Within HISS, KCaYF6 (space group P-6) (remark: without LO-TO splitting) is found to have a maximum zone-center phonon frequency (no LO-TO splitting) of 429 cm^-1. Within r²SCAN, RuGa2 (space group Fddd) (-2% biaxial strain in the (100) plane) (remark: without LO-TO splitting) is found to have a maximum zone-center phonon frequency (no LO-TO splitting) of 313 cm^-1. Within r²SCAN, ilmenite-type CaSnO3 (-1% (0001) biaxial strain) (remark: without LO-TO splitting) is found to have a maximum zone-center phonon frequency (no LO-TO splitting) of 634 cm^-1. AgCd2AlSe4 (space group I-42m) was studied in r²SCAN (remark: without LO-TO splitting), where its maximum zone-center phonon frequency (no LO-TO splitting) equals 347 cm^-1. Within BEEF-vdW, ScGa2 (space group P6/mmm) (remark: without LO-TO splitting) is found to have a maximum zone-center phonon frequency (no LO-TO splitting) of 224 cm^-1. Within PET-OMat-S (machine-learned potential), BeCN2 (space group I-4m2) (remark: without LO-TO splitting) is found to have a maximum zone-center phonon frequency (no LO-TO splitting) of 2134 cm^-1. Within MACE-MPA-0 (machine-learned potential), HfZrMoCo (space group P4mm) (lattice fixed to that of HfZrMoRh) (remark: without LO-TO splitting) is found to have a maximum zone-center phonon frequency (no LO-TO splitting) of 187 cm^-1. InTiAl2Sb4 (space group I-4) was studied in r²SCAN (remark: doubtful: the run may have ended in a false, metastable or unconverged electronic or spin state; without LO-TO splitting), where its maximum zone-center phonon frequency (no LO-TO splitting) equals 299 cm^-1. Within PBEsol, CuGe2Sb3 (space group Imm2) (remark: without LO-TO splitting) is found to have a maximum zone-center phonon frequency (no LO-TO splitting) of 230 cm^-1. Pb3MgGeTe5 (space group R3m) (lattice fixed to that of Pb3MgSnTe5) was studied in PBEsol (remark: without LO-TO splitting), where its maximum zone-center phonon frequency (no LO-TO splitting) equals 195 cm^-1. IrPtAl2 (space group P4/mmm) was studied in optB88-vdW (remark: without LO-TO splitting), where its maximum zone-center phonon frequency (no LO-TO splitting) equals 313 cm^-1. Within r²SCAN, HgCdSe2 (space group Pmc21) (remark: without LO-TO splitting) is found to have a maximum zone-center phonon frequency (no LO-TO splitting) of 186 cm^-1. Rh2Co3Ni (space group C2/m) was studied in r²SCAN (remark: without LO-TO splitting), where its maximum zone-center phonon frequency (no LO-TO splitting) equals 277 cm^-1. Within SevenNet-l3i5 (machine-learned potential), MgRuO4F (space group C2/m) (remark: without LO-TO splitting) is found to have a maximum zone-center phonon frequency (no LO-TO splitting) of 892 cm^-1. Within SevenNet-0 (machine-learned potential), BeIn2SiN4 (space group I-42m) (remark: without LO-TO splitting) is found to have a maximum zone-center phonon frequency (no LO-TO splitting) of 705 cm^-1. Hg2V2O7 (space group C2/m) was studied in PET-OMAD-S (machine-learned potential) (remark: without LO-TO splitting), where its maximum zone-center phonon frequency (no LO-TO splitting) equals 888 cm^-1.